Computed values

DFT-PBE run on Nb6WC2P5 in P3m1 (remark: doubtful: it includes the strain energy of another functional's geometry) finished: formation energy per atom = -0.67 eV/atom
MACE-MPA-0 (machine-learned potential) run on hexagonal Mn6IrAu in No. 187 finished: formation energy per atom = 0.00 eV/atom
DFT-PBEsol run on antiperovskite Ni3CdN finished: formation energy per atom = -0.15 eV/atom
DFT-PBE run on tetragonal ScCuMn2S4 in No. 123 finished: formation energy per atom = -0.53 eV/atom
WC run on hexagonal ordered Co2Si0.5Ge0.5 in No. 187 (remark: doubtful: it includes the strain energy of another functional's geometry) finished: formation energy per atom = -0.25 eV/atom
DFT-r2SCAN run on trigonal VW3CN3 in No. 156 (remark: doubtful: it includes the strain energy of another functional's geometry) finished: formation energy per atom = -0.46 eV/atom
LAK run on orthorhombic CaPbPBr in No. 25 finished: formation energy per atom = -1.02 eV/atom
DFT-PBEsol run on rhombohedral YSc2In2N5 in No. 166 finished: formation energy per atom = -1.09 eV/atom